DFT results

Q: What does r²SCAN+U give for triclinic Mg2MnWO6 (P-1)?
A: The volume is 11.3 Å³ per atom.

Q: What does r²SCAN give for rhombohedral Zr2Ti2C3 (R-3m)?
A: The volume is 13.3 Å³ per atom.